crystal, case, functional, remark, adsorption energy before reaction (negative if bound) [eV]
α-cristobalite SiO2(101) with 4.9 single silanols per nm², "etch step (*O)3SiCl + H2O(g) → (*O)2SiCl(OH) + *OH (H2O breaking the Si-O back bond), 1.63 nm² cell", HSE06-D3(BJ)//r²SCAN+rVV10, not checked against measurements, -0.74